crystal & space group & system & functional & remark & result \\
\hline
4H-SiC & - & germanium atom occupying a carbon lattice site, 4H polytype, hexagonal (h) C site, charge +2, 2 unpaired electrons, no free-carrier scattering, 1e20 defects/cm³, averaged over directions & PBEsol (partly with r2SCAN force constants) + T-matrix and Boltzmann transport & the same calculation in r2SCAN missed its lab check on dopants that give free carriers; the defect's scattering is probably a little low; leaves out scattering by the defect's spin or reorientation; rough, as its electronic state depends on the k-points; the force constants are rough; sensitive to a small gap between the defect's levels & lattice thermal conductivity κ$_{L}$ at 300 K including only the force-constant perturbation of the defect 98.7 W/(m·K) \\
cubic BAs & F-43m & interstitial Na, charge +1, no free-carrier scattering, 1e20 defects/cm³ & r2SCAN + T-matrix and Boltzmann transport & this method missed its lab check on dopants that give free carriers & lattice thermal conductivity κ$_{L}$ at 300 K for a boundary mean free path of 20 nm 17.6 W/(m·K); lattice thermal conductivity κ$_{L}$ at 300 K for a boundary mean free path of 100 nm 45.4 W/(m·K); lattice thermal conductivity κ$_{L}$ at 300 K for a boundary mean free path of 1000 nm 97.9 W/(m·K) \\
zinc-blende InAs & F$\bar{4}$3m & tantalum atom occupying an indium lattice site, charge +2, no free-carrier scattering, 1e20 defects/cm³ & PBEsol (partly with r2SCAN force constants) + T-matrix and Boltzmann transport & the same calculation in r2SCAN missed its lab check on dopants that give free carriers; the defect's scattering is probably a little low; the change in the bonds probably reaches beyond the atoms calculated; from a small supercell, whose images affect the defect strongly; the host's gap nearly or wholly closes in this functional & lattice thermal conductivity κ$_{L}$ at 300 K for a boundary mean free path of 20 nm 2.29 W/(m·K); lattice thermal conductivity κ$_{L}$ at 300 K for a boundary mean free path of 100 nm 4.15 W/(m·K); lattice thermal conductivity κ$_{L}$ at 300 K for a boundary mean free path of 1000 nm 7.20 W/(m·K) \\
diamond-cubic Ge & Fd-3m & Pb on Ge's site, neutral, 1e20 defects/cm³ & PBEsol (partly with r2SCAN force constants) + T-matrix and Boltzmann transport & the same calculation in r2SCAN missed its lab check; the host's gap nearly or wholly closes in this functional & phonon thermal conductivity at 300 K with the defect's mass mismatch but unchanged force constants 33.0 W/(m·K); lattice thermal conductivity κ$_{L}$ at 300 K including only the force-constant perturbation of the defect 42.5 W/(m·K) \\